Computed values

t-HfO2 (space group P42/nmc) co-doped with 6.25% Gd and 3.12% Ti on cation sites plus 1.56% compensating V_O per O site, stress-free, one quasi-random Hf29Gd2TiO63 cell; r2SCAN+rVV10; mean atomic charge of Gd from Bader analysis 2.22 e; mean atomic charge of Hf from Bader analysis 2.74 e; mean atomic charge of Ti from Bader analysis 2.32 e; mean atomic charge of O from Bader analysis -1.37 e
gas-phase reaction AsI3 → AsI2 + I; ωB97M-V//PBE0-D3(BJ); BDE at 298 K 164.4 kJ/mol; reaction free energy at 298 K and 1 bar 123 kJ/mol; reaction free energy at 500 K and 1 bar 94 kJ/mol; reaction free energy at 700 K and 1 bar 65 kJ/mol
amorphous SiO2 with 4.1 OH/nm², band of the antisymmetric N-C stretch of CH3 bonded to N (mixed with the rock of CH3 bonded to N; one mode per cell) at the reacting site before the step O-H* + O-Hf(C5H5)(NMe2)2* → (O)2Hf(C5H5)(NMe2)* + HNMe2 (earlier: HfCp(NMe2)3 binds at O-H and loses NMe2 as HNMe2), 1.5 nm² cell; rev-vdW-DF2 (remark: not checked against measurements; one small patch, and a learned potential made the glass); infrared band strength per cell for out-of-plane polarisation 0.8 km/mol
gas-phase reaction NbCl4(OH) → NbCl4 + OH; PBE0-D3(BJ) (remark: not checked against measurements); BDE at 298 K 335.4 kJ/mol; reaction entropy change at 298 K, 1 bar 156 J/(mol K)
hydroxylated (0001) surface of α-Al2O3 at a bridging OH coverage of 15.3 nm⁻², band of the O-H stretch of OH bonded to two Al (the lower in wavenumber of 2 such; one mode per cell) at the reacting site after the step O-H* + O-HfCl3* → (O)2HfCl2* + HCl (earlier: HfCl4 binds at O-H and loses Cl as HCl), 1.4 nm² cell; rev-vdW-DF2 (remark: the product may have lower forms); average length of the stretching bonds 0.973 Å
S + Ga system (two neutral atoms in free space), lowest electronic state found, relative to the separate atoms; scalar-relativistic PBE0 (remark: not checked against measurements); interatomic potential at 1.1 Å 45.65 eV; interatomic potential at 1.2 Å 28.75 eV; interatomic potential at 1.3 Å 17.18 eV; interatomic potential at 1.4 Å 9.313 eV; interatomic potential at 1.5 Å 4.067 eV; interatomic potential at 1.6 Å 0.667 eV
amorphous InGaZnO4 generated with a cooling rate of 3 K/ps, Ga atom (neighbours O at 1.78, 1.80 and 1.82 Å; nearest metal Ga at 2.55 Å; 1.87 Å from the defect) at an O vacancy (charge +1; the missing O was bonded to 3 Ga; nearest metals Ga at 1.9 Å, Ga at 1.9 Å, Ga at 2.2 Å, Ga at 2.9 Å and Zn at 3.4 Å); LAK on r2SCAN geometries (remark: not checked against measurements; a learned potential made the glass; the isotropic part lacks core polarization; this form is never the stable one in HSE06); isotropic hyperfine parameter for ⁶⁹Ga 198 MHz; ⁶⁹Ga principal hyperfine coupling (smallest in magnitude) 140 MHz; principal ⁶⁹Ga hyperfine coupling constant of intermediate magnitude 150 MHz; ⁶⁹Ga HFC tensor principal value of greatest magnitude 305 MHz
SiH2Cl2(a) → SiHCl2(a) + H(a) on Si-terminated C54-TiSi2(111) with 8.8 atoms/nm² of predeposited Si, 1.36 nm² cell; rev-vdW-DF2 (remark: this method missed its lab check on clean surfaces' barriers); E_a from the adsorbed reactant 0.89 eV; reverse activation barrier from the separately adsorbed products 1.44 eV; E_TS relative to the gas-phase reactant 0.52 eV
adlayer of RuCp on Ru(10-15), 1.35 nm² cell; rev-vdW-DF2 (remark: not checked against measurements; at best metastable in rev-vdW-DF2); average formation energy per adsorbate with respect to solid Ru, CH4 gas and H2 gas, 3.7 adsorbates/nm² 4.72 eV
clean 2×1-reconstructed Si(001) surface, gain peak (mostly the scissor of NH2 bonded to Si) in the infrared difference spectrum (after less before, reacting groups only, field normal to the surface, 20 cm-1 line width) of the step NH3(g) → NH2* + H* (at the two atoms of one dimer (bare Si and bare Si)), 2.4 nm² cell; r2SCAN+rVV10 (remark: not checked against measurements; this method's intensities are noisy on Si and Ge, and weak ones by twofold or more; the product may have lower forms); integrated absorption intensity A gained per cell, as for one IR line of equal height 57 km/mol
interstitial H near the a-HfO2/a-In3GaZn2O8 interface, 6.2 Å into the amorphous HfO2 from interface 2, bonded to 1 O at charge +1, bonded to 3 Hf at charge -1, Fermi level at the VBM of amorphous In3GaZn2O8, against H2 molecules; HSE06 hybrid DFT (remark: one site in one model; the H stays a proton, with its electrons on the stack's own atoms; a charge may be bound only by the small cell; not checked against measurements); E_f (q = 0) 2.68 eV
pristine (010) facet of Pnma NiSi (smallest lattice constant b), Cl atom (bonded to S, and to Ni of the surface; one of 2 alike) of intact adsorbed SOCl2, coverage 0.89 per nm²; r2SCAN ΔSCF on r2SCAN+rVV10 geometries (remark: its lab check passed, but had no case like this; the thin slab distorts; the surface is metastable, as it has a lower form; at best metastable, as a reacted form is lower); chlorine 2p3/2 electron binding energy below the Fermi level after calibration against a single experimental peak 198.09 eV
Ir(111)-(2×2) with 0.25 ML of O in fcc sites, surface Ir atom (bonded to 9 Ir, and to O of the adsorbate; 1.2 Å below the adsorbate-free surface's top heavy atom) beside intact adsorbed MoO2Cl2, coverage 0.98 per nm²; RPBE ΔSCF on r2SCAN+rVV10 geometries (remark: its lab check passed, but had no case like this; a bond of the surface opens); iridium 4f7/2 electron binding energy below the Fermi level after calibration against a single experimental peak 60.92 eV; Ir 4f7/2 binding energy shift relative to the substrate peak 0.11 eV
amorphous HfO2 with 6.7 OH/nm², reaction O-[C4H12NSi]* + Hf(MeCp)2Me2 → O-Hf(MeCp)2Me* + [C4H12NSi]Me (Hf(MeCp)2Me2 = dimethylbis(methylcyclopentadienyl)hafnium) at a full inhibitor layer of bis(dimethylamino)dimethylsilane (bound by SiMe2(NMe2)2 + H* → SiC4H12N* + C2H7N; 1.7 per nm²), 1.19 nm² cell, gas at 10 Pa; transition-state theory on HSE06-D3(BJ)//r2SCAN+rVV10 (remark: not checked against measurements; crowded by its periodic images; from a constrained structure, not a true saddle; one patch of a glass that a learned potential made; other bonds change too; with estimated vibrations); log10 of the forward rate constant from the adsorbed state (s⁻¹) at 250 °C -24.9
the reaction COOH* → CO2* + H* on Mo(321); rev-vdW-DF2 (remark: this method missed its lab check); E_a from the adsorbed reactant 0.57 eV
TiN(111) ending in a complete oxygen layer at the would-be nitrogen sites, with every third O atom bonded to H, pyridine adsorbed, 0.93 nm² cell; optB88-vdW//r2SCAN+rVV10 (remark: not checked against measurements); adsorption energy for molecular (undissociated) adsorption, negative if favourable -0.91 eV
the reaction 2 Rh(acac)(CO)2(g) + 9 AlH(CH3)2(g) → Rh2Al9(s) + 2 CH3CCC(CH3)O(g) + 8 C2H2(g) + 6 CO(g) + 49/2 H2(g), acac: acetylacetonate; CCSD(T) with measured sublimation enthalpies and rev-vdW-DF2's formation energy of the solid; change in enthalpy on reaction, ΔH, at 298 K 20.31 eV
splitting of chemisorbed CH2CNCH2 into adsorbed CH2CNCH and a hydrogen adatom on Al-terminated RuAl(100); harmonic transition-state theory on rev-vdW-DF2 (remark: this method missed its lab check on barriers; the barrier may be too low, as DFT didn't follow the whole path); 200 °C forward rate constant, log10(k/s⁻¹) -3.6; 300 °C forward rate constant, log10(k/s⁻¹) -0.6; 400 °C forward rate constant, log10(k/s⁻¹) 1.5; log10(k_rev/s⁻¹) at 300 °C, per site at unit coverages 6.2
Si-H bond cleavage in Si(GeH3)2(OH)-H (SiGe cluster model) by aqueous OH⁻, 3 further explicit waters, etchant at 1 mol/L, associative path; PBE0-D3(BJ)/SMD//B3LYP-D4 (remark: this method missed its lab check); ΔG of the reactant complex vs. separated reactants (25 °C) -16.5 kJ/mol; G_rel of the 1st TS (Si–O formation with 2-fold H transfer, 25 °C, separated reactants as reference) 46.4 kJ/mol; Gibbs free energy at 25 °C of adduct intermediate Int1 referenced to the infinitely separated reactants 9.1 kJ/mol; G_rel(TS2) at 25 °C (Si–H bond rupture, isolated reactants = 0) 43.2 kJ/mol; G(INT2) − G(separated reactants) at 25 °C (bond broken, new group on the center) 23.8 kJ/mol; product-complex free energy at 25 °C, referenced to the free reactants -75.6 kJ/mol
wurtzite AlN alloyed with Sc at 25% of the cation sites, (0001) film at -3% biaxial strain, one quasi-random Al36Sc12N48 cell, single domain; DFT (PBEsol) (remark: not checked against measurements); e33 1.43 C/m²; e31 -0.80 C/m²; e15 -0.51 C/m²; e31,f -1.43 C/m²
amorphous In-Ga-Zn-O (In:Ga:Zn = 2:1:1), In atom (neighbours O at 2.05, 2.12, 2.16, 2.19 and 2.23 Å; H at 2.02 Å; nearest metal Zn at 3.01 Å; 2.02 Å from the defect) at interstitial H (charge 0; as H on metal; nearest metals Zn at 1.8 Å, Zn at 1.9 Å, In at 2.0 Å, Zn at 2.4 Å and Ga at 3.2 Å); HSE06 on r2SCAN geometries (remark: a learned potential made the glass; this form is never the stable one in HSE06); l = 0 component of the spin population in the atom's PAW augmentation sphere -0.007 electrons; p-projected spin density integrated over the atomic PAW sphere 0.002 electrons; local d spin magnetization in the PAW sphere 0.018 electrons
Si40O40N18C10H14 model of amorphous SiOCN with 11 at.% hydrogen, reaction Si-C + H2 → Si-H + H-C of one molecule with one Si-C bond, at one 1.98 Å bond picked for a low product, with the attacked Si bonded to 3 O and 1 C, and the leaving C to 2 H and 2 Si at angles of 101°, 102° and 140° to the bond, in the product; r2SCAN+rVV10 (remark: the glass is a bond-switching model); q_Bader(attacked Si) 3.11 e; Bader charge on the leaving C atom -0.73 e; Bader charge on the attacking H atom of the molecule -0.65 e; QTAIM charge of the transferred H atom 0.04 e
gaseous MnO2Cl, name: chlorodioxomanganese; ωB97M-V//ωB97X-D3(BJ) (remark: the singlet is spin-contaminated, so the true gap is probably about twice this; a ground state's spin is unsure); singlet–triplet electronic energy gap (E_S − E_T) 0.30 eV
In2O3 (amorphous), In atom (bonded to 5 O and 1 H; to 5 O without the defect; 2.03 Å from the defect) at interstitial H (charge -1; as H on metal; nearest metals In at 1.8 Å, In at 2.0 Å, In at 3.1 Å, In at 3.4 Å and In at 3.4 Å); HSE06 on r2SCAN geometries (remark: such values missed their lab check, which had only other elements; a learned potential made the glass; usually not the lowest form at this charge; includes a lasting rearrangement of the glass; the sign means little, as η is near 1); C_Q (e²qQ/h) of ¹¹⁵In 156 MHz